First-principles data

* Li2Si4O9 in P2_1/c: r²SCAN energy above the convex hull of competing phases 25 meV per atom